formula, symmetry, case, method, result
monoclinic potassium trithiotellurite, "P21/c, monoclinic", -, r2SCAN meta-GGA, theoretical widest gap in the density of states around EF 2.691 eV; theoretical ε(lowest unoccupied) − ε(highest occupied) 2.691 eV
tetragonal gadolinium oxytelluride(101) surface, "I4/mmm, tetragonal", 11.2 Å thick film, HSE06 hybrid DFT, magnetic moment per atom 2.80 μB per atom
monoclinic ScBiSe3(100) surface, "P21/m, monoclinic", 13.0 Å thick film, WC, IP 6.09 eV
Sn2HfF8, -, "Ga substituting for Sn in a sheet, 1 in 8", DFT (PBEsol), substitution energy 1.21 eV